[DFT-r2SCAN] c-Ge (Fd-3m) containing 1.4×10²¹ Te atoms per cm³ on lattice sites (3.12 at.%), neutral dopants in a periodic supercell, undoped r2SCAN lattice parameters, without SOC, CBM taken at L (remark: not checked against measurements; the sampled k-points may miss some valleys): Fermi level above the conduction band edge (undoped host with as many electrons in jellium) = 0.664 eV
[LAK on r2SCAN geometries] β-Ga2O3 (C2/m) with substitutional Si_Ga at a concentration of 1.6×10²¹ cm⁻³ (4.17% of Ga sites), periodic supercell, dopant charge state q = 0, site next to 4 O, undoped r2SCAN cell parameters, site point group m, SOC not included (remark: not checked against measurements): Fermi level above the conduction band edge (undoped host with as many electrons in jellium) = 1.343 eV
[DFT-r2SCAN] Si-doped InP (F-43m, 3.1×10²⁰ cm⁻³, 1.56% of In sites substituted), non-SOC calculation, ordered array of charge-neutral dopants, undoped r2SCAN+rVV10 cell parameters (remark: not checked against measurements; the Fermi level is uncertain; the sampled k-points may miss some valleys): Fermi level above the conduction band edge = 0.849 eV
[HSE06 on r2SCAN geometries] In2O3 (Ia-3) with Ti on 3.12% of the In sites (9.5×10²⁰ cm⁻³), periodic array of neutral dopants, site beside 6 O, at the undoped r2SCAN lattice, site symmetry 2, no spin-orbit coupling (remark: not checked against measurements; another form is close in energy, and other methods may prefer it): Fermi level above the conduction band edge (undoped host with as many electrons in rigid bands) = 1.201 eV, density of states at the Fermi level (undoped host with as many electrons in rigid bands) = 1.5e+21 per eV per cm³
[TASK on r2SCAN geometries] Si (Fd-3m) with As on 0.781% of the Si sites (3.9×10²⁰ cm⁻³), periodic array of neutral dopants, at the undoped r2SCAN lattice, no spin-orbit coupling (remark: not checked against measurements): Fermi level above the conduction band edge (undoped host with as many electrons in jellium) = 0.169 eV
[HSE06 on r2SCAN geometries] 4H-SiC (P63mc) with N on 2.08% of the C sites (1.0×10²¹ cm⁻³), periodic array of neutral dopants, site beside 4 Si (quasi-cubic), at the undoped r2SCAN lattice, site symmetry 3m, no spin-orbit coupling (remark: not checked against measurements; another form is close in energy, and other methods may prefer it): Fermi level above the conduction band edge (undoped host with as many electrons in jellium) = 0.334 eV
[HSE06 on r2SCAN geometries] crystalline GaAs (F-43m) containing 6.25 Se_As impurities per hundred As sites (1.4×10²¹ cm⁻³), neutral dopants arranged periodically, fixed undoped r2SCAN cell, without spin-orbit interaction (remark: not checked against measurements): Fermi level above the conduction band edge (undoped host with as many electrons in rigid bands) = 0.851 eV, density of states at the Fermi level (undoped host with as many electrons in rigid bands) = 7.5e+21 per eV per cm³
[LAK on r2SCAN geometries] SnO2 (P42/mnm) with Sb on 3.12% of the Sn sites (8.6×10²⁰ cm⁻³), periodic array of neutral dopants, at the undoped r2SCAN lattice, no spin-orbit coupling (remark: not checked against measurements): Fermi level above the conduction band edge = 1.058 eV
[TASK on r2SCAN geometries] Si3Ge:Bi (P-4m2, 4.17% of Si sites, [Bi] = 1.5×10²¹ cm⁻³), ordered alloy, periodic array of neutral dopants, site beside 2 Si and 2 Ge, at the undoped r2SCAN lattice, site symmetry mm2, no spin-orbit coupling (remark: not checked against measurements; another form is close in energy, and other methods may prefer it; the sampled k-points may miss some valleys): Fermi level above the conduction band edge = 0.507 eV
[TASK on r2SCAN geometries] ZnO (P63mc) with Al on 2.78% of the Zn sites (1.2×10²¹ cm⁻³), periodic array of neutral dopants, at the undoped r2SCAN lattice, no spin-orbit coupling (remark: not checked against measurements): Fermi level above the conduction band edge (undoped host with as many electrons in rigid bands) = 1.139 eV, density of states at the Fermi level (undoped host with as many electrons in rigid bands) = 2e+21 per eV per cm³
[HSE06 on r2SCAN geometries] S-doped InP (F-43m, 7.3×10²⁰ cm⁻³, 3.7% of P sites substituted), non-SOC calculation, ordered array of charge-neutral dopants, undoped r2SCAN+rVV10 cell parameters (remark: not checked against measurements; the sampled k-points may miss some valleys): Fermi level above the conduction band edge (undoped host with as many electrons in jellium) = 1.020 eV
[HSE06 on r2SCAN geometries] β-Ga2O3 (C2/m) with substitutional Br_O at a concentration of 3.2×10²¹ cm⁻³ (5.56% of O sites), periodic array of neutral dopants, site beside 3 Ga (1 of them tetrahedral), at the undoped r2SCAN lattice, no spin-orbit coupling (remark: not checked against measurements; forms that distort the whole host were lower): Fermi level above the conduction band edge (undoped host with as many electrons in jellium) = 2.039 eV
[LAK on r2SCAN geometries] 4H polytype of SiC (P6₃mc) in which arsenic occupies 1.56% of the carbon sites (7.6×10²⁰ dopants per cm³), neutral dopants periodically arranged on hexagonal sites (4 Si neighbors, symmetry 3m), undoped lattice constants from r2SCAN, SOC omitted (remark: not checked against measurements; another form is close in energy, and other methods may prefer it): Fermi level above the conduction band edge (undoped host with as many electrons in rigid bands) = 0.284 eV, density of states at the Fermi level (undoped host with as many electrons in rigid bands) = 5.8e+21 per eV per cm³
[TASK on r2SCAN geometries] Bi-doped SiGe (F-43m, 8.7×10²⁰ cm⁻³, 3.7% of Si sites substituted), ordered alloy supercell, periodic charge-neutral doping, pristine r2SCAN lattice constants, SOC not included (remark: not checked against measurements): Fermi level above the conduction band edge (undoped host with as many electrons in rigid bands) = 0.265 eV, density of states at the Fermi level (undoped host with as many electrons in rigid bands) = 5e+21 per eV per cm³
[DFT-r2SCAN] Ge-doped GaAs (F-43m, 3.4×10²⁰ cm⁻³, 1.56% of Ga sites substituted), neutral dopants arranged periodically, fixed undoped r2SCAN cell, without spin-orbit interaction (remark: not checked against measurements; the sampled k-points may miss some valleys): Fermi level above the conduction band edge (undoped host with as many electrons in jellium) = 0.623 eV
[HSE06 on r2SCAN geometries] Bi-doped 3C-SiC (F-43m) with 3.7% of the C sites substituted (1.8×10²¹ cm⁻³), neutral dopants arranged periodically, fixed undoped r2SCAN cell, without spin-orbit interaction (remark: not checked against measurements): Fermi level above the conduction band edge (undoped host with as many electrons in rigid bands) = 0.728 eV, density of states at the Fermi level (undoped host with as many electrons in rigid bands) = 4.2e+21 per eV per cm³
[DFT-r2SCAN] SnO2 (P42/mnm) with H on 1.04% of the O sites (5.7×10²⁰ cm⁻³), periodic array of neutral dopants, at the undoped r2SCAN lattice, no spin-orbit coupling (remark: not checked against measurements): Fermi level above the conduction band edge (undoped host with as many electrons in jellium) = 0.900 eV
[DFT-r2SCAN] Sn-doped GaAs (F-43m, 6.9×10²⁰ cm⁻³, 3.12% of Ga sites substituted), neutral dopants arranged periodically, fixed undoped r2SCAN cell, without spin-orbit interaction (remark: not checked against measurements; the sampled k-points may miss some valleys): Fermi level above the conduction band edge = 0.713 eV
[DFT-r2SCAN] Ge-substituted InGaZnO4 (R3m, 25% of the Ga sublattice, 3.1×10²¹ cm⁻³), Ga and Zn on separate crystal planes, periodically arranged neutral dopants, cell fixed to the undoped r2SCAN one, spin-orbit interaction omitted (remark: not checked against measurements): Fermi level above the conduction band edge (undoped host with as many electrons in jellium) = 1.997 eV
[HSE06 on r2SCAN geometries] InAs (F-43m) with Sn on 6.25% of the In sites (1.1×10²¹ cm⁻³), periodic array of neutral dopants, at the undoped r2SCAN+rVV10 lattice, no spin-orbit coupling (remark: not checked against measurements; the sampled k-points may miss some valleys): Fermi level above the conduction band edge (undoped host with as many electrons in jellium) = 1.519 eV
[LAK on r2SCAN geometries] Se-doped InAs (F-43m, 2.8×10²⁰ cm⁻³, 1.56% of As sites substituted), non-SOC calculation, ordered array of charge-neutral dopants, undoped r2SCAN+rVV10 cell parameters (remark: not checked against measurements; the sampled k-points may miss some valleys): Fermi level above the conduction band edge = 1.075 eV
[DFT-r2SCAN] heavily doped Si (Fd-3m) with Te substituting for 1.56% of the host atoms (7.7×10²⁰ cm⁻³), neutral dopants arranged periodically, fixed undoped r2SCAN cell, without spin-orbit interaction (remark: not checked against measurements; the band is ill-defined at some k-points): Fermi level above the conduction band edge = 0.318 eV
[LAK on r2SCAN geometries] F-43m 3C-SiC with 1.56% Sb occupancy of the C site (7.6×10²⁰ cm⁻³), neutral dopants arranged periodically, fixed undoped r2SCAN cell, without spin-orbit interaction (remark: not checked against measurements; the Fermi level is uncertain): Fermi level above the conduction band edge = 0.325 eV
[TASK on r2SCAN geometries] F-43m 3C-SiC with 1.56% As occupancy of the Si site (7.6×10²⁰ cm⁻³), neutral dopants arranged periodically, fixed undoped r2SCAN cell, without spin-orbit interaction (remark: not checked against measurements): Fermi level above the conduction band edge (undoped host with as many electrons in rigid bands) = 0.450 eV, density of states at the Fermi level (undoped host with as many electrons in rigid bands) = 2.7e+21 per eV per cm³
[HSE06 on r2SCAN geometries] P-doped SnO2 (P42/mnm, 6.25% of Sn sites substituted, 1.7×10²¹ cm⁻³), neutral dopants arranged periodically, fixed undoped r2SCAN cell, without spin-orbit interaction (remark: not checked against measurements): Fermi level above the conduction band edge (undoped host with as many electrons in rigid bands) = 1.620 eV, density of states at the Fermi level (undoped host with as many electrons in rigid bands) = 2.1e+21 per eV per cm³
[HSE06 on r2SCAN geometries] GaN (P63mc) with Se on 2.08% of the N sites (9.2×10²⁰ cm⁻³), periodic array of neutral dopants, at the undoped r2SCAN lattice, no spin-orbit coupling (remark: not checked against measurements): Fermi level above the conduction band edge (undoped host with as many electrons in jellium) = 1.187 eV
[DFT-r2SCAN] ZnO (P63mc) at a doping level of 2.6×10²¹ cm⁻³ (6.25% substitution of Zn by La), neutral dopants arranged periodically, fixed undoped r2SCAN cell, without spin-orbit interaction (remark: not checked against measurements): Fermi level above the conduction band edge (undoped host with as many electrons in rigid bands) = 1.769 eV, density of states at the Fermi level (undoped host with as many electrons in rigid bands) = 3.3e+21 per eV per cm³
[DFT-r2SCAN] Zr-substituted InGaZnO4 (R3m, 11.1% of the Zn sublattice, 1.4×10²¹ cm⁻³), Ga and Zn on separate crystal planes, periodically arranged neutral dopants, cell fixed to the undoped r2SCAN one, spin-orbit interaction omitted (remark: not checked against measurements): Fermi level above the conduction band edge = 1.823 eV
[HSE06 on r2SCAN geometries] InGaZnO4 (R3m) with Hf on 25% of the In sites (3.1×10²¹ cm⁻³), crystal with Ga and Zn in separate layers, periodic array of neutral dopants, at the undoped r2SCAN lattice, no spin-orbit coupling (remark: not checked against measurements): Fermi level above the conduction band edge = 1.962 eV
[DFT-r2SCAN] Si3Ge (P-4m2) with Sb on 2.08% of the Ge sites (2.5×10²⁰ cm⁻³), ordered alloy, periodic array of neutral dopants, at the undoped r2SCAN lattice, no spin-orbit coupling (remark: not checked against measurements; the sampled k-points may miss some valleys): Fermi level above the conduction band edge (undoped host with as many electrons in jellium) = 0.252 eV
[DFT-r2SCAN] heavily Te-doped GaN (P6₃mc) at a doping level of 9.2×10²⁰ cm⁻³ (2.08% of N replaced), neutral dopants arranged periodically, fixed undoped r2SCAN cell, without spin-orbit interaction (remark: not checked against measurements): Fermi level above the conduction band edge = 1.135 eV
[LAK on r2SCAN geometries] 4H polytype of SiC (P6₃mc) in which nitrogen occupies 0.781% of the carbon sites (3.8×10²⁰ dopants per cm³), neutral dopants periodically arranged on hexagonal sites (4 Si neighbors, symmetry 3m), undoped lattice constants from r2SCAN, SOC omitted (remark: not checked against measurements; another form is close in energy, and other methods may prefer it): Fermi level above the conduction band edge = 0.182 eV